LAK on r2SCAN geometries run on amorphous InGaZnO4 (cooled at 270 K/ps), In atom (with a share of the trapped electrons; neighbours O at 2.10, 2.16 and 2.25 Å; nearest metal In at 2.81 Å; 2.71 Å from the defect) at interstitial H (charge -1; as a hydroxyl; nearest metals Zn at 2.4 Å, Zn at 2.5 Å, In at 2.7 Å, In at 2.8 Å and Ga at 3.2 Å) (remark: such values missed their lab check, which had only other elements; a learned potential made the glass; metals trap two of the electrons, and in HSE06 such forms are almost never as stable as charge +1) finished: quadrupole coupling C_Q of ¹¹⁵In = -379 MHz, field-gradient asymmetry η = 0.60